DFT results

According to PBEsol, ScNb4Fe5 in P4/mmm (+1.2% uniaxial strain along [100]) has a net magnetic moment of 0.3 μB per atom.
According to HSE06, Co4PdCu in Cm has a net magnetic moment of 1.4 μB per atom.
At the HISS level, MnS₄SiTl₂ in I4̄2m, no. 121 (keeping the Tl₂MnSiSe₄ lattice) shows a net magnetic moment of 0.0 μB per atom.
At the rVV10 level, vanadium(III) bromide in C2/m, no. 12 (magnetic moments reversed on every other (100) plane) shows a net magnetic moment of 0.0 μB per atom.
According to PBEsol+SOC, BiMn₂Na₃O₆ in C2/m, no. 12 has a net magnetic moment of 0.0 μB per atom.
According to LDA, Ga₂MnNi₃ in P3̄m1, no. 164 (parallel (FM) spin order) has a net magnetic moment of 0.6 μB per atom.
According to optB88-vdW, Al₂Co₃Ni in Cm, no. 8 has a net magnetic moment of 0.3 μB per atom.
According to PBEsol, Co₇Sn₃ in C2/m, no. 12 has a net magnetic moment of 0.6 μB per atom.
According to AM05, Al₄Ni₅Ru in P3m1, no. 156 has a net magnetic moment of 0.2 μB per atom.
According to r2SCAN, AlNi₃U₂ in P6₃/mmc, no. 194 (+2.4% axial strain along [112̄0] at fixed cross-section) has a net magnetic moment of 0.6 μB per atom.
According to r2SCAN, Al₉CoNbRu in R3, no. 146 has a net magnetic moment of 0.2 μB per atom.
At the PBEsol level, SiVZr in P6̄2m, no. 189 shows a net magnetic moment of 0.1 μB per atom.
According to SOGGA, CrSiO3 in Pmma (on the lattice of ZnSiO3) has a net magnetic moment of 0.8 μB per atom.
According to LDA, Fe7Ni in Pmmm (-2.25% biaxial strain in the (001) plane, other dimensions held) has a net magnetic moment of 2.1 μB per atom.
At the PBEsol+SOC level, Mg4NiO5 in C2/m (spins up-up-down) shows a net magnetic moment of 0.1 μB per atom.
According to PBEsol, CoO₆PdSr in P312, no. 149 (keeping the SrRhPdO₆ lattice) has a net magnetic moment of 0.3 μB per atom.
At the r2SCAN level, Sr3LaRuZnO8 in Amm2 (-0.8% biaxial strain in the (100) plane) shows a net magnetic moment of 0.2 μB per atom.
According to TASK, Rb2TlTb3S6 in C2/m (at 0.5 GPa) has a net magnetic moment of 1.5 μB per atom.
At the r²SCAN+SOC level, Au₂MnPt₉ in P4/mmm, no. 123 (+1.5% biaxial (100) strain at constant perpendicular cell length) shows a net magnetic moment of 0.4 μB per atom.
According to PBEsol+U, F₆MgMn in Fm3̄m, no. 225 (parallel (FM) spin order) has a net magnetic moment of 0.4 μB per atom.
At the r2SCAN level, AsMnRu₂ in P4/mmm, no. 123 (magnetic ordering: UUD) shows a net magnetic moment of 0.3 μB per atom.
According to r2SCAN, CoPd2Ni5 in Cmmm has a net magnetic moment of 0.8 μB per atom.
At the r2SCAN level, Al₄Mn₂Sc in I4/mmm, no. 139 shows a net magnetic moment of 0.6 μB per atom.
According to HSEsol, Gd3ZrO in P-4m2 has a net magnetic moment of 0.0 μB per atom.
At the HSE06 level, AuGd₃In₃Pt₂ in P6̄2m, no. 189 shows a net magnetic moment of 2.4 μB per atom.
According to HSEsol, W2V2Se3Te5 in P3m1 has a net magnetic moment of 0.2 μB per atom.
According to PBEsol, ClFeO₂ in C2/m, no. 12 has a net magnetic moment of 0.1 μB per atom.
At the optB86b-vdW level, FePd₂Pt in P3m1, no. 156 (parallel (FM) spin order) shows a net magnetic moment of 0.9 μB per atom.
At the r²SCAN+rVV10 level, F₇KMn₂ in Cmmm, no. 65 shows a net magnetic moment of 0.8 μB per atom.
At the r2SCAN level, Al₃CrHg₂O₈ in R3̄m, no. 166 shows a net magnetic moment of 0.2 μB per atom.
At the PBEsol+U level, Mg₃Mn₃Se₂Te₄ in P3m1, no. 156 shows a net magnetic moment of 1.2 μB per atom.
According to LAK, CoSi₂Ti₂V in R3m, no. 160 has a net magnetic moment of 0.3 μB per atom.